formula & space group & case & theory & remark & result & measured \\
\hline
Ce2N2Te & I4/mmm & temperature: 300 & Boltzmann equation in r2SCAN & - & orientation-averaged phonon thermal conductivity at 300 K from r²SCAN Boltzmann transport calculations 8.29 W m-1 K-1 & - \\
B2O3 & P32 & - & r2SCAN & - & optical permittivity ε_opt 2.92; lowest optical phonon frequency 90 1/cm; maximum phonon frequency ω_max at Γ (with NAC) 1430 1/cm; wavenumber span over which the real part of the dielectric function ε1 is negative, within 770 to 1250 cm⁻¹ 180 1/cm & - \\
ZrCuSiAs-type LaZnAsO & - & - & a calculation of effective masses (r2SCAN on HSE06's structure, without spin-orbit coupling) & - & abs(Ev↑ − Ev↓) 0.00 eV; average effective mass of the heavier carrier (r2SCAN) 0.44 mₑ & - \\
RbAlBr4 (rubidium aluminum bromide) & I41/a & - & r2SCAN & - & heat of formation -1.6 eV atom⁻¹ & - \\
rock-salt SrO & - & - & optB86b-vdW & - & magnetic moment per atom 0.0 μB per atom & - \\
SrPdGa3 intermetallic & Cmcm & - & r2SCAN & - & fraction of incident solar radiation absorbed by a flat surface 38 %; plasmonic quality factor −ε1/ε2 at 800 nm 0.27; reflectivity R(λ = 800 nm) 64 %; luminous transmittance in daylight (10 nm film) 27 %; reflectance difference between polarizations at 800 nm 3 points & - \\
BaNi2P2 (barium nickel phosphide) & I4/mmm & - & r2SCAN & - & ρ(300 K) for 8 nm × 8 nm wire from r2SCAN 33.8 μΩ-cm & - \\
Ca3Pd3H2 (calcium palladium hydride) & P4/mmm & - & r2SCAN & - & heat of formation -0.6 eV atom⁻¹ & - \\
Y2MgZn2 intermetallic & Cmmm & - & PBE & - & smallest unscreened plasma frequency for any polarisation direction 3.54 eV; free-carrier plasma frequency along the direction where it is highest 4.17 eV; vF (rms) 3.49 10⁵ m/s; ρ0λ 13.0 10⁻¹⁶ Ω m²; minimum ρλ over the transport axes 10.1 10⁻¹⁶ Ω m²; ρλ figure of merit along the least favorable axis 16.1 10⁻¹⁶ Ω m² & - \\
LiMoIr6 & P-6m2 & - & r2SCAN & - & TDDFT absorption depth at 30.4 nm 12.0 nm; TDDFT absorption depth at 58.4 nm 4.1 nm; 30.4 nm reflectivity calculated with time-dependent DFT 2.18 %; 58.4 nm reflectivity calculated with time-dependent DFT 29.6 % & - \\
HgO (mercury oxide) & Cmcm & - & rev-vdW-DF2 & - & magnetic moment per atom 0.0 μB per atom & - \\
ScCo & Pm-3m & - & r2SCAN, for the best-conducting or the mean polarisation & above a zero of ε1 at 0.62 eV that is too damped to count & ħω_p of the lowest plasmon (most conductive polarisation or polarisation average) 13.72 eV & - \\
YZrSb (yttrium zirconium antimonide) & I4/mmm & - & PBEsol & - & heat of formation -0.9 eV atom⁻¹ & - \\
I-Cu2WSe4 & - & - & r2SCAN & - & heavier-carrier mean m* 2.11 mₑ & - \\
SrMg5SbAs3 & P3m1 & - & r2SCAN+rVV10 & - & effective mass of electrons 0.44 mₑ & - \\
Bi2Se3 & Immm & - & r2SCAN & - & optical permittivity ε_opt 21.98 & Bi2Se3 (R-3m): electronic permittivity 29 (in the basal plane) \\
Y2CCl & R-3m & - & r2SCAN & - & mean atomic volume 19 Å3/atom & - \\
Ba2ZnN2 (barium zinc nitride) & I4/mmm & - & r2SCAN+rVV10 & - & heat of formation -0.7 eV atom⁻¹ & - \\
KSn2SbTe4 & R-3m & - & r2SCAN+rVV10 & without LO-TO splitting & maximum zone-center phonon frequency (no LO-TO splitting) 158 1/cm & - \\
Zr3ZnC & Pm-3m & wavelength: 633, thickness: 10 & PBEsol, from the optical spectrum & - & free-carrier plasma frequency ωp 3.83 eV & - \\
Ba2ScPaO6 (barium scandium protactinium oxide) & Fm-3m & - & HSE06 & - & calculated direct gap Eg^dir 5.48 eV & - \\
Au4Hg3 & R-3m & - & r2SCAN & - & heat of formation 0.0 eV atom⁻¹ & - \\
Cs2Zn3GaSb4 (cesium zinc gallium antimonide) & C222 & - & r2SCAN+rVV10 & - & mean atomic volume 30 Å3/atom & - \\
ScZrGe2 (scandium zirconium germanide) & Cmcm & - & a learned potential, Reuss's bound at 300 K, on a structure that the potential relaxed and DFT didn't & - & KR (300 K, MLIP) 103.6 GPa & - \\